DFT results

With DFT (PBEsol), we obtain for As diffusion in bulk fcc Ir (remark: the same calculation in r2SCAN missed its lab check) a sum of migration energy and any defect formation energy of 3.43 eV.
With RPBE, we obtain for Mo diffusion along the Σ5 (210)[001] symmetric tilt grain boundary in fcc Rh (remark: the same calculation in r2SCAN missed its lab check) a total activation energy for diffusion along [001] of 1.95 eV, a total activation energy for diffusion along [1-20] of 2.23 eV, an activation energy in the easiest direction minus the bulk value of -1.74 eV and a minimum Qgb plus segregation energy, relative to lattice diffusion of -1.79 eV.